Calculated properties

HSE06 gives antisite barium on the lanthanum sublattice in Ba2LaSbO6 (R-3, no. 148) (remark: further charges may be stable) a transition level above valence band (+1/-1) of 0.84 eV and a transition level below conduction band (+1/-1) of 5.02 eV. HSE06 gives a lanthanum-for-calcium substitution in CaGe(BO3)2 (R-3, no. 148) a transition level above valence band (+1/-1) of 5.21 eV and a transition level below conduction band (+1/-1) of 1.49 eV. HSE06 gives the complex formed by a tantalum-for-hafnium substitution and a missing oxygen atom in ordered Hf0.5Zr0.5O2 (Pc, no. 7) (long-range-ordered alloy) (remark: some electrons of Ta_Hf–v_O(-5) may be the host's own; Ta_Hf–v_O(-5) may not be converged) a transition level above valence band (-3/-5) of 5.52 eV and a transition level below conduction band (-3/-5) of 0.07 eV. DD-RSH-CAM gives a fluorine-for-oxygen substitution in strontium oxide SrO3 (Aea2, no. 41) (8b position, fractional coordinates 0.12, 0.14, 0.62) (remark: further charges may be stable) a transition level above valence band (0/-1) of 3.11 eV and a transition level below conduction band (0/-1) of 4.20 eV. r²SCAN+rVV10 with HSE06 band edges gives a fluorine-for-selenium substitution in SiSeS (C2/m, no. 12) a transition level above valence band (+1/0) of 1.54 eV, a transition level below conduction band (+1/0) of 1.60 eV, a transition level above valence band (0/-1) of 2.40 eV and a transition level below conduction band (0/-1) of 0.74 eV. r²SCAN+rVV10 with HSE06 band edges gives an iron-for-lithium substitution in cesium lithium mercury telluride CsLiHgTe2 (I-4m2, no. 119) (remark: further charges may be stable) a transition level above valence band (+2/+1) of 0.48 eV, a transition level below conduction band (+2/+1) of 1.02 eV, a transition level above valence band (+1/0) of 1.31 eV and a transition level below conduction band (+1/0) of 0.19 eV. HSE06 gives antisite beryllium on the copper sublattice in Cu2BeSiS4 (I-42m, no. 121) a transition level above valence band (+1/0) of 2.19 eV, a transition level below conduction band (+1/0) of 0.52 eV, a transition level above valence band (0/-1) of 2.24 eV and a transition level below conduction band (0/-1) of 0.47 eV. HSE06 predicts that O on Br's site in CuHgSeBr (Pmma) (site 2e at 0.25 0 0.49) (remark: further charges may be stable) has a transition level above valence band (0/-1) of 0.58 eV and a transition level below conduction band (0/-1) of 1.23 eV.